Computed values

Calculations on an M-phase (P21/c) ZrO$_{2}$ ($\bar{1}$01) film with 8 layers of metal ions and vacuum on both sides (with 3 H2O taken up on each face per 35 Å² cell) with r²SCAN+rVV10 (remark: not checked against measurements) yield a mean bond length in cation plane 1 from each surface, averaged over both sides of 2.140 Å, a mean bond length in cation plane 2 from each surface, averaged over both sides of 2.135 Å, a mean bond length in cation plane 3 from each surface, averaged over both sides of 2.139 Å and a mean bond length in cation plane 4 from each surface, averaged over both sides of 2.140 Å.